Simulation summary

| crystal | symmetry | case | method | remark | result |
|---|---|---|---|---|---|
| W3PdGe2Si3 | Fmm2 | - | TPSS | - | density of electronic states g(E) within roughly 0.4 eV on either side of the Fermi level 0.538 states/eV per atom |
| germanium diselenide (GeSe2) | Fdd2, no. 43 | germanium-site antimony (site 1 of 2), 1 in every 12 substituted | PBEsol | - | total spin moment per cell 1 μB; largest on-site spin moment 0.132 μB |
| α-germanium telluride | R3m, no. 160 | (11-20)-oriented surface, 4.2 Å thick film | HSEsol | - | calculated smallest valence-to-conduction band gap at the same k-point 1.216 eV |
| InSn | C2/m, no. 12 | (010)-oriented surface, 10.1 Å thick film | PBEsol | - | surface energy σ 0.5 J/m² |
| Pb4SnSe5 | R-3m, no. 166 | (11-20)-oriented surface, 8.6 Å thick film | PBEsol | - | surface energy σ 0.4 J/m² |
| CdSn5O6 | Pmm2, no. 25 | neutral oxygen vacancy (site 4 of 4), relative to the pure elements, supercell of 24 atoms | r²SCAN+D3(BJ) | - | formation enthalpy 3.6 eV |
| VTaC2 | P4/mmm, no. 123 | - | r²SCAN | - | unit-cell parameter a 3.067 Å; lattice constant c 4.326 Å |
| TaMoW2CN3 | P3m1, no. 156 | - | PET-OMat-S (machine-learned potential) | - | ΔEf -0.5 eV atom⁻¹ |
| β-magnesium chloride | P-3m1, no. 164 | 2D sheet, 1 layer thick | rSCAN | - | conduction band minimum below the vacuum level 1.8 eV |
| B20 MnSi | P213 | (001) surface, 6.7 Å film | PBEsol | - | density of electronic states g(E) within roughly 0.2 eV on either side of the Fermi level 0.607 states/eV per atom; near-EF spin polarization -36.24 %; largest on-site spin moment 2.628 μB |
| ZnSiTe3 | R3m, no. 160 | 2D sheet, 1 layer thick | SevenNet-l3i5 (machine-learned potential) | doubtful: it includes the strain energy of another functional's geometry | ΔEf 0.0 eV atom⁻¹ |
| WPdSi | Pnma, no. 62 | (001)-oriented surface, 11.2 Å thick film | PBE | - | surface energy σ 1.7 J/m² |